DFT results

## NaRb2AsBr2Cl4 (space group I4/mmm, tetragonal), on the lattice of Cs2NaAsBr2Cl4
HSE06 hybrid DFT results
calculated min. direct gap: 3.850 eV